Relaxed structures from a DFT study of N on O's site near the interface of amorphous Al2O3 on amorphous InGaZnO4

They can include metastable forms and reference structures, such as a clean host or a free molecule. Learned potentials proposed many of the starting structures, and made any amorphous part.

A periodic cell (Al52Ga20In20NO157Zn20, charge +5), relaxed in r2SCAN:
270
Lattice="11 0 0 0 11 0 0 0 25.6374" pbc="T T T"
O 0.325 10.201 0.136
Ga 8.357 3.65 0.173
O 7.487 9.509 0.271
In 2.57 3.796 0.491
Zn 3.605 0.466 0.656
O 5.691 7.114 0.711
Zn 6.852 0.29 0.762
Ga 5.693 5.192 1.012
In 3.543 7.502 1.037
In 9.408 9.344 0.956
O 8.991 5.23 1.137
In 10.837 6.327 1.114
O 1.349 7.887 1.137
O 5.841 3.165 1.168
Zn 10.981 2.464 1.339
O 3.808 5.246 1.443
O 9.123 2.563 1.518
O 3.307 9.802 1.61
Zn 1.388 9.866 1.808
O 3.453 2.041 1.9
O 1.308 3.589 2.26
O 0.789 0.901 2.422
O 9.439 7.684 2.38
O 5.78 0.339 2.459
O 8.822 10.676 2.527
Ga 5.349 2.148 2.589
Zn 8.179 6.05 2.661
O 6.244 5.451 2.856
O 4.109 7.534 3.071
Ga 2.206 1.858 3.274
O 0.664 6.389 3.289
Ga 10.36 0.174 3.361
Zn 8.934 2.87 3.366
Zn 4.246 4.777 3.36
In 4.245 9.8 3.442
O 0.314 9.539 3.581
O 7.246 2.149 3.787
Ga 0.952 4.579 3.772
Ga 10.524 7.813 3.862
Zn 2.455 7.103 4.004
O 4.787 3.034 4.128
In 5.974 7.191 4.144
In 7.281 10.939 4.095
O 3 0.43 4.346
O 6.048 9.255 4.256
O 10.054 4.215 4.367
O 2.665 5.224 4.521
O 7.987 6.623 4.641
O 9.915 1.268 4.731
O 1.54 2.872 4.741
O 2.798 8.757 4.945
Zn 1.56 10.203 5.025
Ga 6.278 2.68 5.3
Zn 10.826 2.85 5.665
O 10.531 7.601 5.659
O 5.999 0.88 5.776
In 8.662 5.04 5.787
O 8.338 10.066 5.837
Zn 3.981 0.786 6.045
O 5.091 6.959 6.016
O 4.905 4.246 6.243
In 2.653 3.957 6.256
O 7.487 3.489 6.452
In 9.796 0.35 6.735
O 0.675 10.495 6.664
In 8.837 8.179 6.759
In 3.673 8.264 6.751
O 0.762 4.451 7.024
Zn 0.29 6.321 7.038
O 3.354 2.244 7.175
O 4.378 10.235 7.209
O 9.943 2.401 7.275
N 5.001 4.831 7.342
O 9.164 6.117 7.489
O 1.755 7.571 7.541
In 6.584 10.603 7.504
Zn 5.924 6.853 7.71
O 3.885 5.087 7.867
O 7.1 8.45 7.872
Ga 0.89 9.215 7.943
O 8.459 0.286 8.334
In 8.041 2.474 8.4
O 6.09 1.733 8.513
O 10.185 8.745 8.469
Ga 4.338 2.23 8.717
In 0.161 3.226 8.849
O 4.369 8.106 8.813
Ga 4.059 9.988 9.136
Zn 8.34 5.579 9.269
O 2.084 9.602 9.3
O 0.148 1.116 9.376
O 6.305 6.039 9.425
O 9.185 3.88 9.53
Zn 2.38 7.473 9.518
O 3.688 0.76 9.589
O 5.936 10.204 9.678
O 1.686 3.927 9.988
In 6.639 8.255 10.027
Zn 1.807 0.433 10.059
O 4.441 3.469 10.146
Ga 10.136 7.929 10.176
O 0.595 6.868 10.326
In 9.568 0.252 10.39
Ga 4.883 5.274 10.444
O 8.464 7.154 10.425
Zn 6.17 1.013 10.51
O 8.008 1.652 10.544
O 3.395 6.408 10.717
Ga 2.869 3.034 11.179
O 9.899 9.408 11.269
O 2.154 1.444 11.664
In 1.205 5.333 11.657
In 9.069 2.951 11.777
O 3.425 9.343 11.813
Ga 4.268 7.506 12.022
O 5.517 5.926 12.095
O 5.927 8.506 12.056
O 5.269 1.219 12.181
Zn 7.61 6.385 12.226
O 10.893 3.714 12.251
O 10.106 1.013 12.388
O 2.885 4.27 12.495
O 8.103 4.618 12.468
Zn 4.878 10.386 12.556
Ga 0.88 1.248 12.94
Ga 9.851 9.043 13.102
O 8.33 7.904 13.269
Ga 2.269 9.102 13.281
O 0.538 8.266 13.384
Zn 4.355 4.893 13.507
O 3.234 7.339 13.494
Ga 5.978 2.009 13.648
O 7.851 2.192 13.689
O 0.578 5.61 13.662
O 1.486 10.747 13.824
Ga 6.72 8.54 13.885
O 5.88 3.805 14.015
Al 10.985 4.011 14.087
Al 7.709 4.101 14.115
O 6.216 10.278 14.104
O 0.695 2.383 14.342
O 9.525 10.075 14.57
Al 0.616 7.005 14.654
In 9.329 1.176 14.86
O 9.369 3.813 14.89
O 7.435 5.663 15.026
O 3.101 9.275 15.049
O 5.324 1.51 15.345
O 4.124 5.736 15.346
Al 3.623 7.55 15.322
O 5.715 7.675 15.253
O 10.175 7.303 15.598
Al 1.915 10.475 15.584
Al 6.172 0.01 15.722
O 3.023 3.432 15.738
O 1.955 6.816 15.737
Al 5.815 5.784 15.873
O 0.629 4.279 16.017
Al 9.809 9.051 16.039
Al 1.351 2.54 16.064
Al 2.416 5.08 16.055
Al 8.617 6.558 16.068
O 7.83 0.379 16.238
O 2.202 1.03 16.26
Al 4.584 2.841 16.344
O 8.154 8.341 16.307
O 0.453 9.711 16.346
O 10.501 1.925 16.573
Al 9.79 3.642 16.727
O 5.74 4.175 16.779
O 5.515 9.814 16.822
Al 6.508 8.296 16.957
O 8.925 5.214 17.205
O 8.065 2.873 17.27
O 3.938 7.711 17.27
O 6.679 6.463 17.387
Al 7.277 4.39 17.65
O 2.7 10.213 17.677
Al 7.903 1.218 17.796
O 4.267 1.985 17.843
O 2.475 5.246 17.822
Al 4.154 9.357 17.834
Al 2.622 1.094 18.092
O 1.522 2.618 18.052
Al 0.962 9.626 18.057
Al 2.707 6.912 18.302
O 6.473 0.595 18.635
Al 10.874 1.829 18.638
O 10.312 3.57 18.57
O 1.367 8.002 18.586
O 10.174 9.128 18.554
Al 1.162 4.338 18.674
O 6.774 8.568 18.725
O 0.851 0.241 18.848
O 9.305 0.873 18.804
O 0.133 5.773 19.027
Al 7.232 6.86 19.168
Al 9.461 5.086 19.341
Al 10.706 7.486 19.326
Al 5.079 1.579 19.377
O 7.488 4.787 19.368
O 8.958 6.875 19.413
O 4.55 9.399 19.616
Al 9.475 10.337 19.643
O 3.365 0.928 19.83
Al 6.39 10.038 19.762
O 3.475 6.778 19.894
O 1.957 4.257 20.32
O 5.96 6.458 20.349
O 5.902 2.897 20.369
O 0.484 1.941 20.529
O 7.997 10.191 20.522
Al 0.978 0.244 20.714
Al 4.824 7.812 20.697
Al 6.125 4.705 20.756
O 5.583 0.421 20.866
Al 3.801 10.539 20.907
Al 2.981 5.525 21.022
O 2.098 9.876 20.967
O 9.732 4.747 21.119
O 0.121 7.536 21.059
O 10.471 10.41 21.069
Al 1.383 3.059 21.476
O 6.144 8.825 21.467
Al 6.457 1.784 21.681
O 4.397 4.647 21.654
Al 1.706 8.188 21.787
Al 0.127 5.812 21.89
O 3.624 8.217 22.008
O 1.892 6.327 22.139
Al 7.585 9.534 22.093
O 8.15 2.212 22.185
Al 8.734 3.945 22.347
O 7.163 4.819 22.286
O 2.791 2.419 22.405
O 0.641 4.061 22.671
O 3.959 10.885 22.739
O 0.965 0.482 22.831
Al 10.515 10.065 22.778
Al 4.147 3.43 22.91
O 9.043 8.926 22.89
O 5.599 2.419 23.114
O 7.054 10.99 23.112
Al 2.627 0.869 23.252
O 0.781 8.868 23.285
O 10.213 6.022 23.403
Al 4.148 7.842 23.622
Al 8.315 1.227 23.689
Al 6.606 5.715 23.715
O 5.043 6.384 23.711
Al 9.328 7.431 23.82
Al 5.383 10.725 23.771
O 9.789 0.324 23.972
O 9.24 3.716 24.103
Al 10.984 4.173 24.265
O 7.63 7.094 24.263
O 5.35 9.041 24.293
Al 0.482 0.762 24.66
O 4.043 3.467 24.698
O 2.821 8.021 24.762
O 2.304 0.755 24.945
Al 5.723 2.623 25.01
Al 1.065 8.522 25.019
O 7.502 1.906 25.128
O 0.42 2.51 25.102
O 6.692 4.537 25.086
O 5.225 0.772 25.218
Al 6.56 8.161 25.245
O 10.247 7.873 25.285
O 0.926 5.045 25.508

A periodic cell (Al52Ga20In20NO157Zn20, charge +3), relaxed in r2SCAN:
270
Lattice="11 0 0 0 11 0 0 0 25.6374" pbc="T T T"
O 0.308 10.127 0.108
Ga 8.341 3.649 0.209
O 7.494 9.533 0.24
In 2.608 3.776 0.551
Zn 3.624 0.437 0.661
O 5.647 7.139 0.694
Zn 6.887 0.322 0.766
Ga 5.692 5.211 1.017
In 9.401 9.282 0.952
O 8.96 5.223 1.135
In 10.831 6.268 1.103
In 3.507 7.5 1.056
O 1.317 7.842 1.098
O 5.828 3.172 1.157
Zn 10.968 2.405 1.403
O 3.808 5.259 1.444
O 9.112 2.547 1.532
O 3.293 9.77 1.608
Zn 1.373 9.818 1.813
O 3.445 2.022 1.883
O 1.299 3.575 2.249
O 5.773 0.335 2.42
O 0.798 0.855 2.42
O 9.46 7.652 2.352
O 8.827 10.65 2.504
Ga 5.372 2.148 2.594
Zn 8.195 6.015 2.699
O 6.237 5.45 2.844
O 4.09 7.519 3.087
Ga 2.218 1.82 3.286
O 0.679 6.374 3.27
Ga 10.356 0.137 3.371
Zn 8.927 2.847 3.399
Zn 4.263 4.797 3.385
In 4.219 9.777 3.462
O 0.323 9.507 3.579
O 7.209 2.145 3.767
Ga 0.952 4.562 3.773
Ga 10.526 7.775 3.863
O 4.764 3.028 4.118
Zn 2.455 7.091 4.072
In 5.987 7.2 4.144
In 7.274 10.934 4.088
O 6.04 9.259 4.245
O 10.074 4.206 4.348
O 2.991 0.397 4.351
O 2.664 5.203 4.528
O 8.008 6.646 4.63
O 9.89 1.267 4.709
O 1.54 2.84 4.736
O 2.823 8.734 5.013
Zn 1.551 10.152 5.056
Ga 6.26 2.671 5.306
Zn 10.815 2.849 5.661
O 10.572 7.618 5.669
O 5.971 0.873 5.775
In 8.659 5.03 5.785
O 8.315 10.078 5.849
O 5.104 6.931 6.019
Zn 3.964 0.755 6.058
In 2.639 3.927 6.258
O 4.875 4.217 6.251
O 7.472 3.465 6.465
In 9.783 0.346 6.736
O 0.678 10.509 6.691
In 3.717 8.228 6.83
In 8.847 8.184 6.755
O 0.77 4.441 7.046
Zn 0.299 6.314 7.029
O 3.333 2.219 7.189
O 4.372 10.223 7.25
O 9.955 2.388 7.285
N 4.998 4.808 7.344
O 9.163 6.127 7.499
In 6.583 10.606 7.509
Zn 6.088 6.73 7.612
O 1.766 7.566 7.591
O 3.898 5.074 7.894
O 7.078 8.435 7.857
Ga 0.885 9.211 7.955
O 8.457 0.287 8.366
In 8.041 2.482 8.396
O 6.082 1.741 8.538
O 10.175 8.768 8.5
Ga 4.328 2.229 8.72
In 0.166 3.24 8.855
O 4.372 8.136 8.933
Ga 4.045 10.015 9.173
Zn 8.359 5.589 9.262
O 2.061 9.62 9.329
O 6.297 6.011 9.404
O 0.109 1.165 9.482
O 3.662 0.783 9.619
O 9.192 3.879 9.563
Zn 2.353 7.511 9.569
O 5.927 10.232 9.709
O 1.693 3.937 10.013
In 6.546 8.239 9.971
Zn 1.777 0.445 10.066
O 4.439 3.465 10.159
Ga 10.105 7.947 10.197
In 9.521 0.237 10.412
Ga 4.858 5.279 10.409
O 0.577 6.905 10.392
O 8.426 7.174 10.427
Zn 6.162 1.04 10.512
O 7.999 1.661 10.589
O 3.351 6.389 10.747
Ga 2.871 3.029 11.187
O 9.905 9.417 11.328
O 2.152 1.444 11.683
In 9.082 2.998 11.742
In 1.24 5.352 11.664
O 3.427 9.341 11.823
Ga 4.262 7.502 12.02
O 5.505 5.926 12.07
O 5.923 8.499 12.069
O 5.261 1.23 12.197
Zn 7.599 6.397 12.172
O 10.893 3.752 12.257
O 10.078 1.041 12.51
O 2.887 4.248 12.524
O 8.099 4.636 12.48
Zn 4.909 10.382 12.527
Ga 0.883 1.271 12.954
Ga 9.853 9.016 13.149
O 8.339 7.869 13.304
Ga 2.276 9.108 13.284
O 0.555 8.269 13.428
Zn 4.364 4.903 13.49
O 3.242 7.344 13.51
Ga 5.973 2.032 13.65
O 7.836 2.223 13.727
O 0.64 5.617 13.701
O 1.495 10.76 13.824
Ga 6.723 8.529 13.871
O 5.878 3.826 14.038
Al 0.008 4.028 14.073
Al 7.722 4.107 14.119
O 6.241 10.274 14.098
O 0.787 2.445 14.332
O 9.537 10.033 14.629
Al 0.643 7.012 14.692
In 9.335 1.139 14.795
O 9.401 3.855 14.882
O 7.446 5.654 15.053
O 3.125 9.289 15.055
O 5.327 1.508 15.346
Al 3.643 7.561 15.325
O 5.721 7.673 15.254
O 4.13 5.742 15.35
Al 1.935 10.495 15.562
Al 6.189 0.01 15.706
O 10.209 7.301 15.652
O 3.043 3.439 15.755
O 1.981 6.833 15.782
Al 5.819 5.779 15.869
Al 1.372 2.549 16.058
O 0.653 4.288 16.071
Al 2.442 5.087 16.066
Al 8.64 6.556 16.064
Al 9.837 9.047 16.131
O 7.841 0.385 16.221
O 2.227 1.038 16.263
Al 4.6 2.843 16.341
O 8.166 8.319 16.33
O 0.506 9.716 16.336
O 10.511 1.918 16.525
Al 9.807 3.635 16.701
O 5.742 4.175 16.783
O 5.535 9.818 16.812
Al 6.513 8.287 16.951
O 8.93 5.213 17.216
O 8.071 2.886 17.259
O 3.959 7.724 17.283
O 6.659 6.46 17.395
Al 7.276 4.399 17.643
O 2.74 10.242 17.704
Al 7.916 1.228 17.768
O 4.292 2.001 17.849
O 2.522 5.244 17.837
Al 4.181 9.369 17.834
Al 1.01 9.65 18.037
Al 2.655 1.114 18.093
O 1.538 2.612 18.058
Al 2.713 6.922 18.294
O 10.157 9.137 18.445
O 10.329 3.561 18.532
O 6.488 0.609 18.614
Al 10.889 1.83 18.637
Al 1.157 4.349 18.63
O 1.379 8.027 18.568
O 6.769 8.573 18.721
O 9.317 0.875 18.777
O 0.852 0.237 18.85
O 0.126 5.798 18.893
Al 7.228 6.86 19.162
Al 9.468 5.096 19.257
Al 10.71 7.49 19.257
Al 5.111 1.605 19.384
O 7.481 4.819 19.355
O 8.962 6.895 19.38
O 4.561 9.419 19.617
Al 9.485 10.33 19.595
Al 6.398 10.059 19.744
O 3.382 0.962 19.834
O 3.448 6.8 19.909
O 1.885 4.296 20.327
O 5.927 2.926 20.367
O 5.952 6.479 20.35
O 0.476 1.934 20.52
O 8.012 10.191 20.488
Al 0.979 0.241 20.721
Al 4.819 7.829 20.706
O 5.62 0.459 20.849
Al 6.143 4.726 20.766
O 2.118 9.882 20.945
Al 3.815 10.57 20.89
O 9.796 4.707 20.989
Al 2.95 5.538 21.031
O 0.143 7.539 20.983
O 10.479 10.374 21.027
Al 1.327 3.08 21.476
O 6.134 8.863 21.467
O 4.373 4.649 21.636
Al 6.511 1.83 21.693
Al 0.07 5.827 21.831
Al 1.703 8.191 21.761
O 3.607 8.208 22.01
Al 7.572 9.591 22.078
O 8.183 2.332 22.207
O 1.834 6.314 22.156
O 7.183 4.886 22.287
O 2.745 2.448 22.417
Al 8.845 4.162 22.408
O 0.547 4.036 22.699
Al 10.491 10.054 22.746
O 3.977 10.92 22.7
O 0.971 0.463 22.792
Al 4.13 3.441 22.905
O 9.01 8.954 22.869
O 7.066 0.067 23.073
O 5.592 2.45 23.099
O 9.838 5.987 23.111
Al 2.626 0.869 23.232
O 0.757 8.85 23.246
Al 4.135 7.858 23.628
Al 8.364 1.321 23.678
Al 6.575 5.742 23.72
O 5.002 6.383 23.68
Al 9.233 7.437 23.774
Al 5.396 10.765 23.75
O 9.798 0.329 23.935
O 9.286 3.668 24.171
Al 0.05 3.902 24.346
O 7.56 7.138 24.274
O 5.335 9.075 24.27
Al 0.504 0.646 24.666
O 4.024 3.459 24.691
O 2.801 8.015 24.749
O 2.324 0.631 24.911
Al 5.717 2.636 25.004
Al 1.04 8.475 24.989
O 7.499 1.923 25.126
O 6.677 4.553 25.074
O 5.226 0.79 25.198
O 0.454 2.358 25.16
O 10.241 7.782 25.203
Al 6.523 8.205 25.262
O 0.903 4.961 25.474

A periodic cell (Al52Ga20In20NO157Zn20, charge +5), relaxed in r2SCAN:
270
Lattice="11 0 0 0 11 0 0 0 25.6374" pbc="T T T"
O 0.325 10.206 0.127
Ga 8.346 3.641 0.169
O 7.473 9.515 0.282
In 2.53 3.823 0.452
Zn 3.608 0.492 0.695
O 5.687 7.118 0.719
Zn 6.828 0.292 0.791
In 9.403 9.353 0.943
Ga 5.676 5.191 0.999
In 3.534 7.502 1.032
O 8.985 5.22 1.123
In 10.824 6.338 1.099
O 1.343 7.893 1.128
O 5.822 3.16 1.207
Zn 10.95 2.444 1.329
O 3.791 5.25 1.416
O 9.095 2.543 1.517
O 3.308 9.803 1.62
Zn 1.384 9.851 1.801
O 3.5 2.041 1.997
O 1.279 3.587 2.187
O 0.771 0.866 2.408
O 9.44 7.682 2.362
O 5.776 0.339 2.506
O 8.826 10.657 2.541
Zn 8.172 6.032 2.642
Ga 5.383 2.179 2.689
O 6.221 5.436 2.844
O 4.094 7.511 3.074
Ga 2.197 1.767 3.266
Zn 4.253 4.796 3.327
O 0.666 6.386 3.271
Ga 10.363 0.142 3.388
Zn 8.906 2.828 3.365
In 4.252 9.76 3.45
O 0.326 9.513 3.603
Ga 0.923 4.56 3.697
O 7.184 2.164 3.783
Ga 10.512 7.791 3.856
Zn 2.452 7.079 4.04
In 5.966 7.157 4.148
In 7.287 10.896 4.106
O 4.782 3.123 4.314
O 10.043 4.208 4.323
O 6.045 9.213 4.288
O 2.997 0.361 4.353
O 2.645 5.167 4.452
O 7.989 6.602 4.592
O 9.864 1.28 4.708
O 1.473 2.803 4.654
O 2.863 8.68 5.036
Zn 1.592 10.097 5.056
Ga 6.298 2.64 5.364
Zn 10.79 2.866 5.645
O 10.54 7.542 5.65
O 6.04 0.827 5.781
In 8.693 5.056 5.761
O 8.399 10.042 5.814
Zn 4.009 0.671 6.04
O 5.099 6.775 6.023
In 2.663 3.802 6.077
O 7.484 3.524 6.439
In 9.808 0.357 6.737
O 0.678 10.494 6.652
In 8.882 8.185 6.787
In 3.759 8.156 6.856
O 0.803 4.406 6.952
Zn 0.38 6.289 7.007
O 3.407 2.178 7.085
O 4.405 10.164 7.226
O 9.923 2.414 7.258
O 5.19 4.277 7.437
N 4.066 4.809 7.411
O 9.149 6.108 7.481
In 6.601 10.577 7.532
Zn 6.125 6.643 7.576
O 1.766 7.592 7.566
O 7.07 8.405 7.802
Ga 0.898 9.229 7.947
O 8.476 0.274 8.331
O 3.749 5.591 8.313
In 8.049 2.479 8.409
O 6.123 1.695 8.493
O 10.187 8.762 8.468
Ga 4.388 2.253 8.648
In 0.176 3.232 8.821
O 4.379 8.153 8.966
Ga 4.058 10.023 9.17
O 0.138 1.121 9.334
Zn 8.37 5.575 9.289
O 6.332 5.996 9.343
O 2.068 9.627 9.313
O 3.68 0.804 9.538
O 9.213 3.88 9.523
Zn 2.323 7.53 9.59
O 5.961 10.222 9.676
Zn 1.798 0.465 10.033
O 1.689 3.914 9.978
In 6.527 8.211 9.953
O 4.428 3.474 10.091
Ga 10.1 7.935 10.174
Ga 4.812 5.311 10.322
O 0.544 6.858 10.324
In 9.574 0.258 10.386
O 8.418 7.183 10.394
Zn 6.188 1.02 10.51
O 8.02 1.67 10.535
O 3.299 6.409 10.78
Ga 2.893 3.014 11.152
O 9.911 9.417 11.266
In 1.244 5.335 11.649
O 2.159 1.434 11.651
In 9.085 2.97 11.769
O 3.421 9.361 11.81
O 5.504 5.933 11.983
Ga 4.257 7.514 12.013
O 5.918 8.506 12.042
O 5.273 1.231 12.171
O 10.906 3.731 12.248
Zn 7.58 6.401 12.174
O 10.117 1.03 12.368
O 2.902 4.227 12.489
O 8.124 4.647 12.455
Zn 4.888 10.392 12.548
Ga 0.888 1.256 12.933
Ga 9.849 9.035 13.091
O 8.327 7.9 13.256
Ga 2.272 9.117 13.282
O 0.543 8.271 13.38
Zn 4.372 4.905 13.458
O 3.244 7.357 13.5
Ga 5.984 2.031 13.635
O 7.86 2.209 13.679
O 0.635 5.606 13.666
O 1.481 10.756 13.827
Ga 6.715 8.541 13.863
O 5.894 3.83 13.985
Al 10.998 4.021 14.079
Al 7.722 4.123 14.097
O 6.218 10.282 14.095
O 0.693 2.385 14.34
Al 0.631 7.008 14.648
O 9.523 10.082 14.552
In 9.33 1.185 14.853
O 9.378 3.833 14.881
O 7.436 5.67 15.025
O 3.098 9.285 15.054
O 5.718 7.682 15.246
O 5.33 1.525 15.331
O 4.126 5.738 15.324
Al 3.628 7.558 15.32
O 10.178 7.306 15.576
Al 1.908 10.479 15.587
Al 6.172 0.018 15.709
O 3.022 3.434 15.739
O 1.961 6.828 15.746
Al 5.813 5.787 15.861
O 0.63 4.283 16.019
Al 2.421 5.086 16.045
Al 9.808 9.054 16.01
Al 1.351 2.545 16.061
Al 8.623 6.562 16.058
O 7.829 0.387 16.23
O 2.199 1.033 16.262
Al 4.581 2.843 16.342
O 8.162 8.342 16.31
O 0.442 9.716 16.348
O 10.498 1.931 16.569
Al 9.794 3.651 16.719
O 5.738 4.177 16.768
O 5.517 9.824 16.816
Al 6.509 8.301 16.949
O 8.928 5.222 17.203
O 8.066 2.881 17.263
O 3.945 7.717 17.267
O 6.674 6.465 17.382
Al 7.275 4.398 17.639
O 2.696 10.213 17.679
Al 7.903 1.224 17.791
O 4.267 1.982 17.84
O 2.476 5.25 17.816
Al 4.154 9.365 17.828
Al 2.619 1.096 18.091
O 1.521 2.621 18.052
Al 0.954 9.626 18.058
Al 2.707 6.917 18.292
O 6.475 0.603 18.639
Al 10.871 1.835 18.632
O 10.312 3.576 18.566
O 1.364 8.002 18.582
O 10.179 9.135 18.58
Al 1.164 4.342 18.671
O 6.771 8.573 18.72
O 0.849 0.247 18.845
O 9.303 0.879 18.803
O 0.134 5.774 19.044
Al 7.228 6.863 19.16
Al 9.457 5.087 19.335
Al 10.701 7.49 19.328
Al 5.075 1.582 19.377
O 7.479 4.787 19.361
O 8.954 6.876 19.406
O 4.547 9.406 19.615
Al 9.473 10.348 19.653
O 3.359 0.933 19.833
Al 6.389 10.043 19.759
O 3.474 6.783 19.888
O 1.965 4.255 20.315
O 5.958 6.463 20.346
O 5.89 2.9 20.376
O 0.486 1.944 20.533
O 7.992 10.198 20.526
Al 0.98 0.249 20.703
Al 4.82 7.818 20.689
Al 6.119 4.71 20.751
O 5.575 0.423 20.87
Al 3.799 10.545 20.912
Al 2.978 5.53 21.016
O 2.095 9.882 20.971
O 9.717 4.748 21.114
O 0.109 7.545 21.061
O 10.47 10.432 21.081
Al 1.385 3.064 21.474
O 6.14 8.827 21.468
Al 6.443 1.787 21.688
O 4.393 4.655 21.66
Al 1.699 8.192 21.784
Al 0.117 5.816 21.875
O 3.621 8.218 22.005
O 1.883 6.331 22.128
Al 7.577 9.541 22.096
O 8.136 2.211 22.187
Al 8.72 3.943 22.339
O 7.152 4.82 22.287
O 2.786 2.426 22.416
O 0.631 4.068 22.659
Al 10.514 10.08 22.787
O 3.951 10.89 22.752
O 0.967 0.482 22.863
Al 4.145 3.436 22.914
O 9.036 8.937 22.894
O 5.588 2.416 23.128
O 7.043 10.993 23.12
Al 2.628 0.882 23.276
O 0.775 8.868 23.28
O 10.203 6.021 23.394
Al 4.146 7.846 23.618
Al 8.301 1.231 23.695
Al 6.598 5.713 23.718
O 5.036 6.385 23.727
Al 9.32 7.435 23.811
Al 5.375 10.729 23.784
O 9.779 0.337 23.983
O 9.223 3.721 24.097
Al 10.96 4.205 24.245
O 7.625 7.092 24.267
O 5.347 9.042 24.294
Al 0.479 0.78 24.666
O 4.033 3.466 24.707
O 2.818 8.029 24.758
O 2.308 0.798 24.978
Al 5.709 2.621 25.033
Al 1.061 8.525 25.009
O 7.486 1.91 25.136
O 0.409 2.535 25.098
O 6.671 4.526 25.09
O 5.218 0.77 25.237
Al 6.555 8.162 25.249
O 10.239 7.88 25.275
O 0.914 5.088 25.47
